Compound	Space group	Theory	d ln μ/d ln V of the magnetic moment μ	B [GPa]
GdPdAl	P-62m	DFT (r2SCAN)	0.08	95.8